Calculated properties

Formula; Symmetry; Functional; Remark; Volume per atom [Å3/atom]
Ba2NiZn; #160; WC; -; 32
Sn2CdHgSe4; Pm; HSE06+D3; doubtful: two programs disagree under rev-vdW-DF2; 31
Nb4CrN5; #87; DFT-r2SCAN; -; 10
Ge9C; #160; PET-OMAD-S (machine-learned potential); -; 21
BeHfSi; P63/mmc; GAM; -; 13
MgScPt; #62; r²SCAN+SOC; -; 19
Ta10Ge7; #162; DFT-PBEsol; -; 16
Co2Pt4Ni3; #12; PET-OMat-S (machine-learned potential); -; 13
ordered SrTe1.5Se0.5; #1; DFT-PBEsol; -; 33
Ti4Ta3MoC6; P1; DFT-PBEsol; -; 12
ZrTa3Ga2; #42; PET-OMAD-S (machine-learned potential); -; 17
Ti5Pt4Pd; #123; DFT-PBEsol; -; 15
YScAu2Ga2; #164; DFT-r2SCAN; -; 20
Nb6Mo5Ti; #71; DFT-PBEsol; -; 16
AcSbOSe2; #129; r²SCAN+D3(BJ); -; 25
YIr3Al2; #191; DFT-HSE06; -; 17